The band of the O-H stretch of weakly hydrogen-bonded OH bonded to Si (the lower in wavenumber of 2 such; one mode per cell) at the reacting site before the step O-H* + GaMe3 → O-GaMe2* + CH4 on hydroxylated α-cristobalite SiO$_2$(101) (single silanols, 4.9 OH/nm²) (cell area 1.6 nm²) was studied in PBEsol (remark: such values missed their lab check in r2SCAN+rVV10), where its harmonic wavenumber equals 3493 cm-1.